- ZnGeN2 (zinc germanium nitride) [P2_1/c]: DFT-r2SCAN number of electrons in occupied 2p states per N atom 4.5, mean energy of the filled nitrogen 2p states measured from the valence band edge -3.15 eV
- Ba2 Ir4 Si5 [Cmcm]: DFT-r2SCAN number of electrons in occupied 5p states per Ba atom 6.0, mean energy of the filled barium 5p states measured from the valence band edge -13.21 eV, number of electrons in occupied 5d states per Ir atom 8.1, mean energy of the filled iridium 5d states measured from the valence band edge -3.46 eV, number of electrons in occupied 3p states per Si atom 2.9, mean energy of the filled silicon 3p states measured from the valence band edge -3.71 eV
- BiZnCoO5 [P21/c]: r²SCAN+U number of electrons in occupied 6s states per Bi atom 1.0, mean energy of the filled bismuth 6s states measured from the valence band edge -9.19 eV, number of electrons in occupied 6p states per Bi atom 1.1, mean energy of the filled bismuth 6p states measured from the valence band edge -4.29 eV, number of electrons in occupied 3d states per Zn atom 9.9, mean energy of the filled zinc 3d states measured from the valence band edge -4.34 eV
- B1 La2 Pt6 Sb1 [Cm]: DFT-r2SCAN number of electrons in occupied 5d states per La atom 1.9, occupied La 5d band center relative to the Fermi level -3.20 eV, number of electrons in occupied 4f states per La atom 0.2, occupied La 4f band center relative to the Fermi level -2.44 eV, number of electrons in occupied 5d states per Pt atom 9.0, occupied Pt 5d band center relative to the Fermi level -3.41 eV